DFT results

Compound; Space group; System; Theory; Remark; Result
A15 V3Au; Pm-3n; -1.2% biaxial strain in the (001) plane; MACE-MPA-0 (machine-learned potential); -; lowest optical phonon at the zone centre (negative if imaginary) 69.30 cm⁻¹
Mg3Au2Cu; Cmmm; -; PBEsol; -; lowest optical phonon at the zone centre (negative if imaginary) 26.33 cm⁻¹
Au₃CuAg₂; C2/m, no. 12; +1.5% uniaxial strain parallel to [010]; PBEsol; -; calculated band gap 0.0 eV
HfCrSi₂C₄; P3m1, no. 156; -; r²SCAN; -; net moment 0.2 μB/atom
WTaSi₂C₄; P3m1, no. 156; -; PBEsol; -; "elastic constant C33 492.5 GPa; elastic constant C44 50.44 GPa; Poisson's ratio (Hill average) 0.320; longitudinal speed of sound in a polycrystal 6.524 km/s; transverse speed of sound in a polycrystal 3.357 km/s; elastic Debye temperature 492.7 K"
C15 TaV2; Fd-3m; -; AM05; -; density of states within about 0.2 eV of the Fermi level 1.522 states/eV per atom
MnRhF₆; R3̄, no. 148; with the lattice vectors of CoRhF₆; PBEsol; without LO-TO splitting; top optical phonon 524 cm-1
TaNbTiSnS₈; P1̄, no. 2; -; rVV10; -; bulk modulus 37 GPa
Fr2LuAgBr6; Fm-3m; +0.75% uniaxial strain along [110]; r2SCAN+D3(BJ)-ATM; -; "lowest optical phonon at the zone centre (negative if imaginary) 23.39 cm⁻¹; mean electronic relative permittivity 3.471; long-wavelength refractive index (mean over directions) 1.863"
InGa4Sb5; I-4m2; -; PBEsol; without LO-TO splitting; top optical phonon 219 cm-1
RuRhGa2; Fm-3m; -; LAK; -; density of states within about 0.2 eV of the Fermi level 0.258 states/eV per atom
TiIrGe; P6̄m2, no. 187; -0.75% uniaxial strain parallel to [0001]; PBEsol; without LO-TO splitting; top optical phonon 265 cm-1
MgO₂; Cmcm, no. 63; -; r²SCAN; -; volume 10 Å³/atom
Cd₂HgZn₃S₆; P3m1, no. 156; +2% biaxial strain in (101̄0), no Poisson relaxation; PBEsol; -; "energy relative to the unstrained cell 8.237 meV/atom; mean in-plane stress, positive in tension 2.884 GPa"
Li2CdPbBr6; R3; -; PBEsol; -; "lowest optical phonon at the zone centre (negative if imaginary) 46.87 cm⁻¹; mean electronic relative permittivity 4.550; long-wavelength refractive index (mean over directions) 2.133; birefringence (extraordinary less ordinary index) -0.015"
DyCoSi₃; I4mm, no. 107; with the lattice vectors of DyIrSi₃; r²SCAN; -; net moment 0.9 μB/atom
InSiCN; P3m1, no. 156; -; PBEsol; -; static permittivity 12
InAlPAs; P3m1, no. 156; -; HSE06; -; calculated band gap 1.7 eV
YZr₂Rh; P4mm, no. 99; -; r²SCAN; -; resistivity times mean free path, ρλ (along c) 22.77 10⁻¹⁶ Ω m²
CuSnBi; F4̄3m, no. 216; at 1.5 GPa; r²SCAN; -; lowest optical phonon at the zone centre (negative if imaginary) 79.73 cm⁻¹
TiNi₂Al₃; P4/mmm, no. 123; -; LDA; -; density of states within about 0.4 eV of the Fermi level 0.573 states/eV per atom
V₆IrNi; Pm3̄, no. 200; -; HSE06; -; energy of formation -0.4 eV/atom
Sb₅AlN₃P₃; P3m1, no. 156; with the lattice vectors of In₅AlN₃P₃; HSE06; -; calculated band gap 0.0 eV
SrMnSnSb; Cmcm, no. 63; -; HSE06; -; volume 29 Å³/atom
HfSeH₂; R3̄m, no. 166; -; r2SCAN+rVV10; -; volume 13 Å³/atom
KAu₂SbSe₄; I4̄2m, no. 121; -; rev-vdW-DF2; -; energy of formation -0.2 eV/atom
MoAlO4; Cmmm; -; r²SCAN; -; lowest optical phonon at the zone centre (negative if imaginary) 154.2 cm⁻¹
ordered Mg₀.₆Zn₀.₄Se; I4̄m2, no. 119; +1% uniaxial strain parallel to [110]; PBEsol; -; volume 25 Å³/atom
WSSe; R3m; +0.5% biaxial strain in the (0001) plane; r2SCAN+D3(BJ); -; volume 19 Å³/atom
SrO₃; Aea2, no. 41; at 15 GPa; r²SCAN; without LO-TO splitting; top optical phonon 961 cm-1
spinel CdIn2O4; Fd-3m; -2.4% biaxial strain in the (111) plane; r2SCAN+rVV10; -; calculated smallest direct gap 1.674 eV
AgPdP; F4̄3m, no. 216; -; HSE06; -; calculated band gap 0.0 eV